Crystal  Symmetry  System  Method  Result
hexagonal SrAs$_{2}$O$_{6}$  P6$_{3}$/mcm  -  r2SCAN+rVV10  lattice thermal conductivity along the most conductive direction at 300 K (BTE, r2SCAN) 19.21 W/mK
D023 HfAl$_{3}$  I4/mmm  (1 1 6) slab  DFT (r2SCAN)  γ$_{surf}$ 1.66 J/m²
cubic TiCu$_{5}$  F$\bar{4}$3m  -  linear response in PBEsol  λ$_{e}$-ph 0.87
monoclinic Sc$_{3}$Zr$_{2}$N$_{4}$  C2/m  (1 0 3) slab  DFT (r2SCAN)  γ$_{surf}$ 1.53 J/m²